First-principles data

According to PBEsol, a (001) slab of Au2Ag3 [C2/m] (13.6 Å slab) has a calculated band gap of 0.00 eV.
At the HSE06 level, the Ga(Fe) defect in FeIrO4 [I4_1md] (1 out of 4) shows a net spin magnetic moment per cell of 1 Bohr magnetons and a maximum local spin moment of 2.264 Bohr magnetons.
At the HSE06 level, a (10-10) slab of AlGeO3 [P-31m] (12.6 Å slab) shows a CBM depth below vacuum of 2.81 eV.
According to r2SCAN, a (100) slab of BaCuSeF [P4/nmm] (6.2 Å slab) has a CBM depth below vacuum of 2.09 eV.